Simulation summary

* Sn3SiC4 in P-43m: DFT (PBE) enthalpy of formation 0.56 eV atom⁻¹
* HfTe2 in P-3m1: MACE-MPA-0 (machine-learned potential) (remark: doubtful: it includes the strain energy of another functional's geometry) enthalpy of formation -0.83 eV atom⁻¹